{"compound": "triclinic IrTe2", "system": "Sb dopant on a Te site (Sb_Te) (site 3 of 5), 1 in every 30 substituted", "method": "PBEsol", "density of states within about 0.4 eV of the Fermi level [states/eV per atom]": 0.427}